Calculated properties

Compound	Space group	Case	Theory	Result
Mo3VS8	P-6m2	-	PBE+D3(BJ)	magnetization M 0.1 μB/atom
ordered BaZr₀.₅Ti₀.₅O₃	P4/mmm	-0.8% equibiaxial strain in (110)	SevenNet-0+D3(BJ) (machine-learned potential)	cell volume per atom 14 Å^3/atom